1. HfO2 (Pca21), Al on Hf's site next to Ta on Hf's site: DFT (r2SCAN) (remark: some electrons of Al_Hf–Ta_Hf(-8) may be the host's own; Al_Hf–Ta_Hf(-8) may not be converged) metastable ε(8-/7-) − E_v 5.00 eV